When the band of the rock of CH3 bonded to N (mixed with the antisymmetric deformation of CH3 bonded to N; the highest in wavenumber of 4 such; one mode per cell) at the reacting site after the step O-H* + O-Hf(C5H5)(NMe2)2* → (O)2Hf(C5H5)(NMe2)* + HNMe2 (earlier: HfCp(NMe2)3 binds at O-H and loses NMe2 as HNMe2) on amorphous SiO2 surface with 4.1 OH groups per nm² (1.5 nm² surface cell) is calculated with DFT (PBEsol) (remark: not checked against measurements; one small patch, and a learned potential made the glass; the product may have lower forms; rough, from few k-points), the infrared intensity per cell, sum of the two in-plane polarizations is 15 km/mol. We ran DFT (PBEsol) on the band of the bend of SiH bonded to three Si (mixed with the bend of SiH bonded to Ge and two Si; one mode per cell) at the reacting site before the step SiH2Cl2(g) → SiHCl2* + H* (at two bonded surface atoms (bare Ge and bare Ge)) on Si(110) with adsorbed H covering the rest of the surface (1.3 nm² surface cell) (remark: not checked against measurements) and found that its integrated IR absorption intensity per cell, polarised along the surface normal is 0.0 km/mol. We ran r²SCAN+rVV10 on the band of the rock of NH2 bonded to two Si (one mode per cell) at the reacting site before the step N-MoF5* + N2H4 → N-MoF4(NHNH2)* + HF (earlier: MoF6 binds at N-H and loses F as HF; one surface proton had also moved) on β-Si3N4(0001) with NH2 and NH coverages of 6.0 and 6.0 nm⁻² (1.5 nm² surface cell) (remark: not checked against measurements; less sure, as it couples to atoms that were held) and found that its integrated IR absorption intensity per cell, polarised along the surface normal is 1.7 km/mol.